{"formula": "MnAuSn", "sg": "F-43m", "xc": "r²SCAN", "mean on-site interatomic force constant (IFC) for Mn [N/m]": 74, "mean on-site interatomic force constant (IFC) for Au [N/m]": 132, "mean on-site interatomic force constant (IFC) for Sn [N/m]": 121}
{"formula": "Mg6GeO8", "sg": "Fm-3m", "xc": "r²SCAN", "mean on-site interatomic force constant (IFC) for Mg [N/m]": 187, "mean on-site interatomic force constant (IFC) for Ge [N/m]": 483, "mean on-site interatomic force constant (IFC) for O [N/m]": 222}
{"formula": "Ca2LaTaO6", "sg": "Pc", "xc": "r²SCAN", "mean on-site interatomic force constant (IFC) for Ca [N/m]": 140, "mean on-site interatomic force constant (IFC) for La [N/m]": 193, "mean on-site interatomic force constant (IFC) for Ta [N/m]": 478, "mean on-site interatomic force constant (IFC) for O [N/m]": 177}
{"formula": "TlPTeO5", "sg": "P-1", "xc": "r²SCAN", "mean on-site interatomic force constant (IFC) for Tl [N/m]": 35, "mean on-site interatomic force constant (IFC) for P [N/m]": 949, "mean on-site interatomic force constant (IFC) for Te [N/m]": 376, "mean on-site interatomic force constant (IFC) for O [N/m]": 287}
{"formula": "CsErS2", "sg": "R-3m", "xc": "r²SCAN+rVV10", "mean on-site interatomic force constant (IFC) for Cs [N/m]": 39, "mean on-site interatomic force constant (IFC) for Er [N/m]": 135, "mean on-site interatomic force constant (IFC) for S [N/m]": 98}
{"formula": "fluorcaphite (SrCa4(PO4)3F)", "xc": "r²SCAN", "mean on-site interatomic force constant (IFC) for Sr [N/m]": 143, "mean on-site interatomic force constant (IFC) for Ca [N/m]": 120, "mean on-site interatomic force constant (IFC) for P [N/m]": 1033, "mean on-site interatomic force constant (IFC) for O [N/m]": 327, "mean on-site interatomic force constant (IFC) for F [N/m]": 72}
{"formula": "gamma-lithium iron dioxide", "sg": "I41/amd", "xc": "r²SCAN+U", "mean on-site interatomic force constant (IFC) for Li [N/m]": 63, "mean on-site interatomic force constant (IFC) for Fe [N/m]": 242, "mean on-site interatomic force constant (IFC) for O [N/m]": 178}
{"formula": "Zr6O", "sg": "P-31m", "xc": "r²SCAN", "mean on-site interatomic force constant (IFC) for Zr [N/m]": 134, "mean on-site interatomic force constant (IFC) for O [N/m]": 144}